Computed values

tetragonal Ca$_{2}$VO$_{4}$ (#139), in the unit cell of Sr$_{2}$VO$_{4}$
functional: r²SCAN
mean distance to the closest neighbouring atom: 2.089 Å
average distance from the Ca site to its 9 nearest neighbors: 2.652 Å

trigonal CaBeAsH (#156), in the unit cell of SrBeAsH
functional: r²SCAN
mean distance to the closest neighbouring atom: 1.930 Å
average distance from the Ca site to its 3 nearest neighbors: 2.375 Å

tetragonal Ga$_{2}$STe$_{2}$ (#109), in the unit cell of In$_{2}$STe$_{2}$
functional: HSE06
mean distance to the closest neighbouring atom: 2.454 Å
average Ga-site bond length (first coordination sphere): 2.289 Å

m-HfO$_{2}$, shear strain of +1.12% between the [001] and [010] directions
functional: r²SCAN
mean distance to the closest neighbouring atom: 2.073 Å
distance from oxygen to the closest atom in its first coordination shell: 2.039 Å
distance from O to its farthest first-shell neighbor: 2.254 Å